Simulation summary

Task: estimate the one-shot HSE06 on r2SCAN+rVV10 orbitals and geometries result for a free-standing (111) film of 5 cation layers cut from non-polar orthorhombic (Pbcn) Hf0.5Zr0.5O2 (indexed on a 4.9 × 5.7 × 5.2 Å cell, Hf and Zr in alternate planes, at +1.5% biaxial strain, bare) (remark: not checked against measurements; the k-mesh can miss a band edge).
Answer: ionisation potential referenced to the higher of the two faces' vacuum levels 7.69 eV, ionisation potential referenced to the lower of the two faces' vacuum levels 7.58 eV, electron affinity (EA) at the higher-vacuum-level face 2.26 eV, electron affinity of the surface with the lower vacuum level 2.14 eV and computed VBM–CBM gap (counting any surface states) 5.43 eV

Task: estimate the r2SCAN+rVV10 result for an unsupported (111) nanosheet comprising 8 cationic layers of orthorhombic Pca21-HfO2 (polar axis ∥ c, adsorbate-free) (remark: not checked against measurements; the k-mesh can miss a band edge).
Answer: ionization potential of the positively poled surface 3.58 eV, VBM depth below the vacuum level of the negative polar face 7.25 eV, electron affinity E_vac − E_C on the side with positive bound polarization charge 2.20 eV, E_vac − E_CBM at the negative polar face 5.87 eV and computed VBM–CBM gap (counting any surface states) 1.38 eV

Q: What does HSE06 on r2SCAN+rVV10 geometries give for an unsupported (101) nanosheet comprising 8 cationic layers of orthorhombic Pca21-ZrO2 (polar axis c, with 1 × (3 O replaced by 2 N) on each face per 37 Å² cell, faces named by its polarization as cut) (remark: not checked against measurements; the film left that phase as it relaxed, and what it became depends on the search; the k-mesh can miss a band edge)?
A: The ionization potential of the positively poled surface is 5.74 eV, the VBM depth below the vacuum level of the negative polar face is 5.79 eV, the electron affinity E_vac − E_C on the side with positive bound polarization charge is 1.51 eV, the E_vac − E_CBM at the negative polar face is 1.56 eV and the computed VBM–CBM gap (counting any surface states) is 4.23 eV.